* In-Ga-Zn oxide (amorphous, 5:1:3 metal atomic ratio), In atom (bonded to 6 O; to 5 O without the defect; 3.36 Å from the defect) at an O vacancy holding two H (charge 0; as two H on metals; the missing O was bonded to 3 In and 1 Ga; nearest metals Ga at 1.9 Å, In at 2.3 Å, In at 2.3 Å, In at 2.4 Å and In at 3.5 Å): DFT-r2SCAN (remark: not checked against measurements; a learned potential made the glass; with the core hole its sign may differ) initial-state In 1s binding-energy shift (relative to its element's mean in the defect-free film) -0.49 eV, initial-state In 1s binding-energy shift (relative to the same atom without the defect) -0.41 eV
* amorphous InGaO_x (In/Ga = 1/2), In atom (with a share of the trapped electrons; neighbours O at 2.21, 2.32 and 2.37 Å; H at 2.26 Å; nearest metal Ga at 3.14 Å; 2.02 Å from the defect) at an O vacancy holding one H (charge -1; as H on metal; the missing O was bonded to 1 In and 3 Ga; nearest metals In at 2.0 Å, Ga at 2.1 Å, Ga at 2.2 Å, Ga at 2.4 Å and Ga at 3.2 Å): DFT-r2SCAN (remark: not checked against measurements; a learned potential made the glass; metals trap two of the electrons, and in HSE06 such forms are almost never as stable as charge +1; without the cell's charged background, about 0.2 eV higher per unit of positive charge; with the core hole its sign may differ) initial-state In 1s binding-energy shift (relative to its element's mean in the defect-free film) 0.16 eV, initial-state In 1s binding-energy shift (relative to the same atom without the defect) -0.17 eV
* InGaZnO4 with an amorphous structure, In atom (neighbours O at 2.14, 2.16, 2.19, 2.20 and 2.20 Å; H at 1.92 Å; nearest metal In at 3.12 Å; 1.92 Å from the defect) at an O vacancy holding one H (charge -1; as H on metal; the missing O was bonded to 3 In and 1 Ga; nearest metals In at 2.1 Å, In at 2.3 Å, Ga at 2.4 Å, In at 2.6 Å and Ga at 3.7 Å): DFT-r2SCAN (remark: not checked against measurements; a learned potential made the glass; metals trap two of the electrons, and in HSE06 such forms are almost never as stable as charge +1; without the cell's charged background, about 0.2 eV higher per unit of positive charge; with the core hole its sign may differ) initial-state In 1s binding-energy shift (relative to its element's mean in the defect-free film) -0.14 eV, initial-state In 1s binding-energy shift (relative to the same atom without the defect) 0.28 eV
* In-Ga-Zn oxide (amorphous, 10:1:1 metal atomic ratio), In atom (bonded to 6 O; 2.52 Å from the defect) at an O vacancy holding two H (charge +2; as one H on metal and a hydroxyl; the missing O was bonded to 4 In; nearest metals In at 2.1 Å, In at 2.2 Å, In at 2.3 Å, In at 2.3 Å and In at 3.4 Å): DFT-r2SCAN (remark: not checked against measurements; a learned potential made the glass; without the cell's charged background, about 0.2 eV higher per unit of positive charge; with the core hole its sign may differ) initial-state In 1s binding-energy shift (relative to its element's mean in the defect-free film) -0.03 eV, initial-state In 1s binding-energy shift (relative to the same atom without the defect) 0.33 eV
* In-Ga-Zn oxide (amorphous, 2:1:1 metal atomic ratio), In atom (bonded to 6 O; 3.95 Å from the defect) at an O vacancy holding one H (charge -1; as H on metal; the missing O was bonded to 2 In and 1 Ga; nearest metals Ga at 1.5 Å, In at 1.7 Å, In at 2.3 Å, Ga at 3.8 Å and In at 3.9 Å): DFT-r2SCAN (remark: not checked against measurements; a learned potential made the glass; metals trap two of the electrons, and in HSE06 such forms are almost never as stable as charge +1; without the cell's charged background, about 0.2 eV higher per unit of positive charge; with the core hole its sign may differ) initial-state In 1s binding-energy shift (relative to its element's mean in the defect-free film) -0.04 eV, initial-state In 1s binding-energy shift (relative to the same atom without the defect) -0.04 eV
* In-Ga-Zn oxide (amorphous, 4:1:1 metal atomic ratio), In atom (bonded to 6 O; 2.67 Å from the defect) at an O vacancy (charge +2; the missing O was bonded to 3 In and 1 Zn; nearest metals Zn at 2.1 Å, In at 2.4 Å, In at 2.7 Å, In at 2.8 Å and Ga at 3.2 Å): DFT-r2SCAN (remark: not checked against measurements; a learned potential made the glass; includes a lasting rearrangement of the glass; without the cell's charged background, about 0.2 eV higher per unit of positive charge; with the core hole its sign may differ) initial-state In 1s binding-energy shift (relative to its element's mean in the defect-free film) 0.12 eV, initial-state In 1s binding-energy shift (relative to the same atom without the defect) 0.36 eV
* amorphous In-Zn oxide (In:Zn = 1:1), In atom (bonded to 5 O; 3.90 Å from the defect) at an O vacancy (charge +2; the missing O was bonded to 1 In and 3 Zn; nearest metals Zn at 2.3 Å, Zn at 2.3 Å, Zn at 2.5 Å, In at 2.5 Å and Zn at 3.0 Å): DFT-r2SCAN (remark: not checked against measurements; a learned potential made the glass; without the cell's charged background, about 0.2 eV higher per unit of positive charge; with the core hole its sign may differ) initial-state In 1s binding-energy shift (relative to its element's mean in the defect-free film) 0.26 eV, initial-state In 1s binding-energy shift (relative to the same atom without the defect) 0.23 eV
* In-Ga-Zn oxide (amorphous, 2:2:1 metal atomic ratio), In atom (bonded to 6 O; 3.47 Å from the defect) at interstitial H (charge +1; as a hydroxyl; nearest metals Ga at 2.3 Å, Ga at 2.5 Å, Ga at 2.6 Å, In at 2.7 Å and In at 3.5 Å): DFT-r2SCAN (remark: not checked against measurements; a learned potential made the glass; includes a lasting rearrangement of the glass; without the cell's charged background, about 0.2 eV higher per unit of positive charge; with the core hole its sign may differ) initial-state In 1s binding-energy shift (relative to its element's mean in the defect-free film) 0.01 eV, initial-state In 1s binding-energy shift (relative to the same atom without the defect) 0.14 eV
* amorphous InZnO_x (In/Zn = 1/5), In atom (neighbours O at 2.07, 2.10, 2.12, 2.13 and 2.15 Å; nearest metal Zn at 3.04 Å), defect-free, quenched sample 2: DFT-r2SCAN (remark: not checked against measurements; a learned potential made the glass) initial-state In 1s binding-energy shift (relative to its element's mean in the defect-free film) -0.16 eV
* In-Ga-Zn oxide (amorphous, 3:1:1 metal atomic ratio), In atom (neighbours O at 2.05, 2.08, 2.11, 2.19 and 2.33 Å; nearest metal In at 3.17 Å; 2.08 Å from the defect) at an O vacancy (charge +2; the missing O was bonded to 1 In and 2 Ga; nearest metals Ga at 2.0 Å, In at 2.1 Å, Ga at 2.3 Å, Zn at 2.7 Å and In at 3.4 Å): DFT-r2SCAN (remark: not checked against measurements; a learned potential made the glass; without the cell's charged background, about 0.2 eV higher per unit of positive charge; with the core hole its sign may differ) initial-state In 1s binding-energy shift (relative to its element's mean in the defect-free film) 0.44 eV, initial-state In 1s binding-energy shift (relative to the same atom without the defect) 0.54 eV
* In-Ga-Zn oxide (amorphous, 3:1:2 metal atomic ratio), In atom (bonded to 5 O and 1 H; to 5 O without the defect; 1.96 Å from the defect) at interstitial H (charge -1; as H on metal; nearest metals In at 1.8 Å, In at 2.0 Å, In at 2.8 Å, In at 3.0 Å and In at 3.4 Å): DFT-r2SCAN (remark: not checked against measurements; a learned potential made the glass; usually not the lowest form at this charge; includes a lasting rearrangement of the glass; without the cell's charged background, about 0.2 eV higher per unit of positive charge; with the core hole its sign may differ) initial-state In 1s binding-energy shift (relative to its element's mean in the defect-free film) 0.20 eV, initial-state In 1s binding-energy shift (relative to the same atom without the defect) -0.27 eV
* In-Ga-Zn oxide (amorphous, 4:2:3 metal atomic ratio), In atom (bonded to 5 O; to 6 O without the defect; 2.56 Å from the defect) at an O vacancy holding two H (charge 0; as two H on metals; the missing O was bonded to 4 In; nearest metals In at 2.1 Å, In at 2.2 Å, In at 2.6 Å, In at 2.6 Å and In at 3.3 Å): DFT-r2SCAN (remark: not checked against measurements; a learned potential made the glass; with the core hole its sign may differ) initial-state In 1s binding-energy shift (relative to its element's mean in the defect-free film) -0.23 eV, initial-state In 1s binding-energy shift (relative to the same atom without the defect) 0.24 eV